## InMe3 adsorbed on bare tetragonal W2N(001), of the β-Mo2N type, coverage 0.68 per nm², reacted: split into InCH3 (on W) and 2 × CH3 (on W), 2 In-C bonds opened
rev-vdW-DF2 results
remark: the surface is metastable, as it has a lower form
shortest C-W bond length between adsorbate and surface: 2.18 Å